Computed values

With r2SCAN meta-GGA, we obtain for In5P4As [#160] a hole effective mass (harmonic mean over directions) of 0.152 m₀.

Calculations on a 2D sheet of gallium telluride (GaTe) (uniaxially strained in-plane by +6%, normal to a shortest lattice vector, remaining dimensions unchanged) with r2SCAN meta-GGA yield a hole effective mass (harmonic mean over directions) of 1.257 m₀, a strain energy per atom of 23.64 meV/atom and a uniaxial stress (tension positive) of 3.426 N/m.